Calculated properties

With r²SCAN+rVV10, we obtain for an individual Ti atom on the (100) surface of Rh (remark: this method missed its lab check on metal adatoms; the program warned about an electronic state) an adatom binding energy relative to the free atom (negative = bound) of -6.698 eV.
With GGA-PBEsol, we obtain for a single Mn adatom on Al(111) under 1.5% of biaxial tension (remark: the same calculation in r2SCAN+rVV10 missed its lab check on metal adatoms) an adatom binding energy relative to the free atom (negative = bound) of -2.572 eV.
Calculations on a single Ga adatom on 4H-SiC(0001), with one H on each top Si atom with rev-vdW-DF2 (remark: the same calculation in r2SCAN+rVV10 missed its lab check on metal adatoms) yield an adatom binding energy relative to the free atom (negative = bound) of -0.404 eV.
With RPBE, we obtain for a single Ga adatom on Ir(100) (remark: the same calculation in r2SCAN+rVV10 missed its lab check on metal adatoms) an adatom binding energy relative to the free atom (negative = bound) of -4.076 eV.
Calculations on an individual Nb atom on the (111) surface of Ni with RPBE (remark: the same calculation in r2SCAN+rVV10 missed its lab check on metal adatoms) yield an adatom binding energy relative to the free atom (negative = bound) of -5.069 eV.
With GGA-PBEsol, we obtain for a single Ag adatom on Mo(100) (remark: the same calculation in r2SCAN+rVV10 missed its lab check on metal adatoms) an adatom binding energy relative to the free atom (negative = bound) of -3.277 eV.
Calculations on an adsorbed Pd monomer on clean HfO2(-111) (monoclinic phase) with r²SCAN+rVV10 (remark: this method missed its lab check on metal adatoms) yield an adatom binding energy relative to the free atom (negative = bound) of -2.379 eV.
With GGA-PBEsol, we obtain for a single Ag atom adsorbed on the W(110) surface at a biaxial tensile strain of 3% (remark: the same calculation in r2SCAN+rVV10 missed its lab check on metal adatoms) an adatom binding energy relative to the free atom (negative = bound) of -3.163 eV.
Calculations on a single W adatom on bare WC(0001), ending in W with RPBE (remark: the same calculation in r2SCAN+rVV10 missed its lab check on metal adatoms) yield an adatom binding energy relative to the free atom (negative = bound) of -5.650 eV.
Calculations on a single manganese adatom on copper (100) subjected to 1.5% in-plane biaxial compression with RPBE (remark: the same calculation in r2SCAN+rVV10 missed its lab check on metal adatoms) yield an adatom binding energy relative to the free atom (negative = bound) of -2.154 eV.
Calculations on the Ir adatom on single-layer 1T-HfSe2 with r²SCAN+rVV10 (remark: this method missed its lab check on metal adatoms; may depend on the cell and k-mesh) yield an adatom binding energy relative to the free atom (negative = bound) of -4.912 eV.
Calculations on a single C adatom on monolayer h-BN with HSE06+D3(BJ)//r²SCAN+rVV10 (remark: not checked against measurements; the adatom is metastable, as it's lower once it enters or rearranges the surface) yield an adatom binding energy relative to the free atom (negative = bound) of -1.005 eV.
Calculations on the Ir adatom on single-layer 1T-PtSe2 with GGA-PBEsol (remark: the same calculation in r2SCAN+rVV10 missed its lab check on metal adatoms; the adatom is metastable, as it's lower once it enters or rearranges the surface) yield an adatom binding energy relative to the free atom (negative = bound) of -4.762 eV.
Calculations on a single Mo atom adsorbed on the Au(111) surface at a biaxial tensile strain of 3% with RPBE (remark: the same calculation in r2SCAN+rVV10 missed its lab check on metal adatoms; a lower site may have been missed; the adatom is metastable, as it's lower once it enters or rearranges the surface; functionals disagree on its spin) yield an adatom binding energy relative to the free atom (negative = bound) of -2.822 eV.
Calculations on an individual Na atom on the (0001) surface of Ti with RPBE (remark: the same calculation in r2SCAN+rVV10 missed its lab check on metal adatoms) yield an adatom binding energy relative to the free atom (negative = bound) of -1.675 eV.
Calculations on the S adatom on single-layer 1T-ZrS2 with GGA-PBEsol (remark: not checked against measurements) yield an adatom binding energy relative to the free atom (negative = bound) of -2.847 eV.
Calculations on a single Ge adatom on Os(0001) with GGA-PBEsol (remark: not checked against measurements) yield an adatom binding energy relative to the free atom (negative = bound) of -5.345 eV.
With rev-vdW-DF2, we obtain for a single Sn adatom on bare tetragonal W2N(001), of the β-Mo2N type (remark: the same calculation in r2SCAN+rVV10 missed its lab check on metal adatoms; the surface is metastable, as it has a lower form) an adatom binding energy relative to the free atom (negative = bound) of -4.650 eV.
Calculations on an isolated Cr adatom on single-layer WS2 with GGA-PBEsol (remark: the same calculation in r2SCAN+rVV10 missed its lab check on metal adatoms; a closer site of lower spin may have been missed) yield an adatom binding energy relative to the free atom (negative = bound) of -1.232 eV.
Calculations on a lone Fe adatom on TiN(111) with O filling all the sites that the next N layer would occupy with r²SCAN+rVV10 (remark: this method missed its lab check on metal adatoms; an idealized termination) yield an adatom binding energy relative to the free atom (negative = bound) of -2.915 eV.
With r²SCAN+rVV10, we obtain for a single V adatom on Pd(111) (remark: this method missed its lab check on metal adatoms; functionals disagree on its spin; the slab's magnetism may be an artefact) an adatom binding energy relative to the free atom (negative = bound) of -4.432 eV.
Calculations on a single Ag adatom on θ-TaN(0001), with a full layer of NH in the places of the next N with rev-vdW-DF2 (remark: the same calculation in r2SCAN+rVV10 missed its lab check on metal adatoms; an idealized termination) yield an adatom binding energy relative to the free atom (negative = bound) of -0.529 eV.
Calculations on an isolated Au adatom on the bare GaAs(110) surface with HSE06+D3(BJ)//r²SCAN+rVV10 (remark: the same calculation in r2SCAN+rVV10 missed its lab check on metal adatoms) yield an adatom binding energy relative to the free atom (negative = bound) of -2.262 eV.
Calculations on a single antimony adatom on the silicon (100)-(2×1) surface with one chlorine atom bonded to every dimer atom with HSE06+D3(BJ)//r²SCAN+rVV10 (remark: not checked against measurements; the adatom is metastable, as it's lower once it enters or rearranges the surface) yield an adatom binding energy relative to the free atom (negative = bound) of -0.226 eV.